1. Au4In2Sb(0001) (R-3m), 13.2 Å film: PBEsol DOS within ~0.2 eV of EF 0.390 states/eV per atom